GGA-PBEsol predicts that the band of the symmetric C-H stretch of CH3 bonded to Sn (3 modes per cell) at the reacting site before the step O-SnMe3* + H2O → O-SnMe2(OH)* + CH4 (earlier: SnMe4 binds at O-H and loses Me as CH4) on amorphous InGaZnO$_{4}$ with a surface OH density of 6.9 nm⁻² (simulation cell of 1.2 nm²) (remark: not checked against measurements; one small patch, and a learned potential made the glass) has an infrared intensity (per cell, field normal to the surface) of 10 km/mol.

r²SCAN with HSE06 band edges gives a N interstitial defect in bixbyite lanthanum sesquioxide (remark: a lower state may be missing) a zero phonon line (hole capture at charge -1) of 2.57 eV, a relaxation energy (hole capture at charge -1) of 1.24 eV and an emission width at 300 K (hole capture at charge -1) of 0.70 eV.

rev-vdW-DF2 predicts that the SiH$_{3}$N(CH$_{3}$)$_{2}$* → N(CH$_{3}$)$_{2}$* + SiH$_{3}$* step on Si-terminated CoSi$_{2}$(111) already holding 3.6 CO* per nm² (A = 1.12 nm²) (remark: a lower path may have been missed) has a N-Si distance in the transition state (breaking bond) of 1.99 Å, a magnitude of the transition state's imaginary frequency (rigid slab) of 196 cm-1, a net Bader charge on the adsorbate in the transition state of -0.20 e and a zero-point correction to the forward barrier of -0.02 eV.

HSE06-D3(BJ)//r²SCAN+rVV10 gives the etch step (*Si)2(*SiF)SiF + HF(g) → (*Si)2SiF2 + *SiHF (HF breaking the Si-Si dimer bond; biaxially strained by +2%) on Si(100)-2×1 with the dangling bond of every dimer atom saturated by one F (in-plane cell area of 1.23 nm²) (remark: r2SCAN+rVV10 missed its lab check on barriers) an activation barrier (from the adsorbed state) of 1.58 eV.